Computed values

EtCOOH adsorbed on dried amorphous SiO2, with strained, exposed Si and 1.4 free OH per nm², molecular adsorption, coverage 0.69 nm⁻² by rev-vdW-DF2//r2SCAN+rVV10 (remark: the same calculation in r2SCAN+rVV10 missed its lab check; one small patch, and a learned potential made the glass; the surface is metastable, as it has a lower form; at best metastable, as a reacted form is lower in r2SCAN+rVV10) → adsorption energy (negative if bound) -1.51 eV
adsorbed H₂S on the distorted bare c-TaN(100) surface, molecular adsorption, coverage 0.65 nm⁻² by r2SCAN+rVV10 (remark: this method missed its lab check; the thin slab distorts; the surface is metastable, as it has a lower form; at best metastable, as a reacted form is lower in r2SCAN+rVV10) → adsorption energy (negative if bound) -0.85 eV